Calculated properties

We ran r2SCAN ΔSCF on Cl on O's site next to N on O's site in Cu2O [Pn-3m] (charge 0, atom: Cu with 1 O at 1.88 Å, 1 N at 1.89 Å, 5 Cu at 2.43 to 2.48 Å and 1 Cl at 2.80 Å, part of the defect) (remark: such values missed their lab check, which had only other elements) and found that its Cu 2p core-level shift relative to the perfect crystal is 0.10 eV, its initial-state component of the copper 2p XPS chemical shift, referenced to the defect-free host is 0.06 eV and its ΔE_B(Cu 2p) due to final-state effects (vs. the pristine host) is 0.04 eV.
When Cuᵢ-Zr_Hf in monoclinic hafnium oxide [No. 14] (charge +1, atom: Cu with 4 O at 1.91 to 2.44 Å, 2 Hf at 2.57 to 2.68 Å and 1 Zr at 2.70 Å, part of the defect) is calculated with r2SCAN ΔSCF (remark: such values missed their lab check, which had only other elements), the ΔE_B(Cu 2p) relative to Cu_Hf (q = -3) is 3.24 eV, the Cu 2p initial-state CLS vs. Cu_Hf (q = -3) is 3.61 eV and the final-state screening term in ΔE_B(Cu 2p) relative to Cu_Hf(q = -3) is -0.37 eV.